Simulation summary

We ran DFT (PBEsol) on a (100)-oriented surface of B₂NP (space group Pmn2₁) (7.2 Å thick layer) and found that its surface formation energy is 0.40 J m⁻².
When a (100)-oriented surface of LuZnSn₂ (space group P4/nmm) (6.4 Å thick layer) is calculated with SevenNet-0 (machine-learned potential), the surface formation energy is 0.74 J m⁻².
When the (11-20) surface of ZnWN2 (space group P63/mmc) (5.8 Å film) is calculated with r²SCAN+SOC (remark: doubtful: it includes the strain energy of another functional's geometry), the surface formation energy is 2.71 J m⁻².
When a (112̄0)-oriented surface of Rb₂KRhCl₆ (space group P3̄m1) (10.5 Å thick layer) is calculated with r²SCAN+rVV10+SOC, the surface formation energy is 0.22 J m⁻².
We ran DFT (r2SCAN) on a (010)-oriented surface of Ba₂Zn₂PAsO (space group Cm) (4.0 Å thick layer) and found that its surface formation energy is 0.83 J m⁻².
When a (001)-oriented surface of CoVO₄ (space group C2/m) (5.9 Å thick layer) is calculated with r²SCAN+rVV10 (remark: doubtful: it includes the strain energy of another functional's geometry), the surface formation energy is 0.93 J m⁻².
We ran DFT (LDA) on a (112̄0)-oriented surface of CoNi (space group P6̄m2) (7.3 Å thick layer) (remark: doubtful: it includes the strain energy of another functional's geometry) and found that its surface formation energy is 3.53 J m⁻².
When a (110)-oriented surface of MnFeNiGa (space group F4̄3m) (4.0 Å thick layer) is calculated with PBEsol+SOC, the surface formation energy is 2.22 J m⁻².
We ran BLYP on a (010)-oriented surface of NbCuSn (space group Pnma) (7.8 Å thick layer) (remark: doubtful: it includes the strain energy of another functional's geometry) and found that its surface formation energy is 1.14 J m⁻².
We ran HSEsol on a (010)-oriented surface of HfRuSi (space group Pnma) (6.1 Å thick layer) (remark: doubtful: it includes the strain energy of another functional's geometry) and found that its surface formation energy is 2.95 J m⁻².
We ran PET-OMat-S (machine-learned potential) on a (101̄0)-oriented surface of HfTiSi (space group P6̄2m) (6.0 Å thick layer) and found that its surface formation energy is 2.15 J m⁻².
We ran HSE03 on a (100)-oriented surface of SrRhZn (space group P4/nmm) (9.0 Å thick layer) (remark: doubtful: it includes the strain energy of another functional's geometry) and found that its surface formation energy is 0.84 J m⁻².
When a (112̄0)-oriented surface of TaVCrC₂ (space group R3m) (4.5 Å thick layer) is calculated with hybrid DFT (HSE06) (remark: doubtful: it includes the strain energy of another functional's geometry), the surface formation energy is 3.21 J m⁻².
When a (101̄1)-oriented surface of AuAg (space group P3̄m1) (9.6 Å thick layer) is calculated with hybrid DFT (HSE06) (remark: doubtful: it includes the strain energy of another functional's geometry), the surface formation energy is 0.86 J m⁻².
When the (110) surface of TiNiAl2 (space group P4/mmm) (6.0 Å film) is calculated with hybrid DFT (HSE06) (remark: doubtful: it includes the strain energy of another functional's geometry), the surface formation energy is 1.95 J m⁻².
We ran hybrid DFT (HSE06) on a (010)-oriented surface of TiAlV₂C₄ (space group C2/m) (4.4 Å thick layer) (remark: doubtful: it includes the strain energy of another functional's geometry) and found that its surface formation energy is 3.32 J m⁻².
When a (112̄0)-oriented surface of Ba₂H₃I (space group P3̄m1) (11.1 Å thick layer) is calculated with DFT (PBEsol), the surface formation energy is 0.42 J m⁻².
We ran SG4 on the (100) surface of TaNb2C3 (space group P4/nmm) (9.4 Å film) (remark: doubtful: it includes the strain energy of another functional's geometry) and found that its surface formation energy is 3.48 J m⁻².
When the (10-10) surface of LiCl (space group P63/mmc) (12.3 Å film) is calculated with PBEsol+D3(BJ) (remark: doubtful: it includes the strain energy of another functional's geometry), the surface formation energy is 0.52 J m⁻².
When a (110)-oriented surface of Ti₅MoZn₄ (space group P4/mmm) (8.9 Å thick layer) is calculated with HISS (remark: doubtful: it includes the strain energy of another functional's geometry), the surface formation energy is 2.17 J m⁻².
We ran MACE-MPA-0 (machine-learned potential) on the (100) surface of Ta5Co (space group C2/m) (4.8 Å film) and found that its surface formation energy is 2.67 J m⁻².
When the (110) surface of TlInF3 (space group C2/m) (8.4 Å film) is calculated with DFT (r2SCAN), the surface formation energy is 0.24 J m⁻².
When a (101̄1)-oriented surface of Sr₄Pt₂Au (space group R3̄m) (8.8 Å thick layer) is calculated with PET-OMAD-S (machine-learned potential), the surface formation energy is 0.40 J m⁻².
When the (010) surface of Sc2MnNiO6 (space group P21/c) (5.3 Å film) is calculated with hybrid DFT (HSE06) (remark: not the ground state), the surface formation energy is 1.53 J m⁻².
When a (101̄1)-oriented surface of Ta₇V₆ (space group R3̄m) (12.9 Å thick layer) is calculated with BEEF-vdW (remark: doubtful: it includes the strain energy of another functional's geometry), the surface formation energy is 2.73 J m⁻².
We ran DFT (PBEsol) on the (010) surface of CaPtAl (space group Pbcm) (11.3 Å film) and found that its surface formation energy is 1.46 J m⁻².
When a (112̄0)-oriented surface of ordered In₀.₂Al₀.₈As₀.₈Sb₀.₂ (space group R3m) (6.2 Å thick layer) is calculated with PET-OMAD-S+D3(BJ) (machine-learned potential), the surface formation energy is 0.93 J m⁻².
When the (001) surface of GaTaO4 (space group C2/m) (12.8 Å film) is calculated with PET-MAD-S 1.6+D3(BJ) (machine-learned potential), the surface formation energy is 0.73 J m⁻².
When the (10-10) surface of MgCu3Ga2 (space group P63/mmc) (3.6 Å film) is calculated with r²SCAN+rVV10 (remark: doubtful: it includes the strain energy of another functional's geometry), the surface formation energy is 1.52 J m⁻².
When a (112̄0)-oriented surface of LiN₃ (space group R3̄m) (4.9 Å thick layer) is calculated with DFT (r2SCAN), the surface formation energy is 0.23 J m⁻².
When the (110) surface of IrRhZnAl (space group F-43m) (4.2 Å film) is calculated with r²SCAN+SOC, the surface formation energy is 2.24 J m⁻².
We ran DFT (r2SCAN) on the (001) surface of Ca3RhCu (space group Pmmn) (6.5 Å film) and found that its surface formation energy is 0.58 J m⁻².